First-principles data

Within r²SCAN+rVV10, FrK3S2 (space group Pmc21) is found to have a distance to the next valence band of 0.08 eV.
Within r²SCAN+rVV10, KNaGa2Br8 (space group No. 148) is found to have a distance to the next valence band of 0.00 eV.
BaSrHgSn (space group No. 216) was studied in r²SCAN, where its distance to the next valence band equals 0.53 eV.
C12H15NO8S (space group No. 4) was studied in r²SCAN+rVV10, where its distance to the next valence band equals 0.00 eV.
BeCN2 (space group No. 119) was studied in r²SCAN, where its distance to the next valence band equals 0.00 eV.
Within r²SCAN+rVV10, C10H17O2PS (space group No. 5) is found to have a distance to the next valence band of 0.00 eV.
TlBiGeS3 (space group No. 11) was studied in r²SCAN+rVV10, where its distance to the next valence band equals 0.49 eV.
CaMgTi2O6 (space group No. 15) was studied in r²SCAN, where its distance to the next valence band equals 0.00 eV.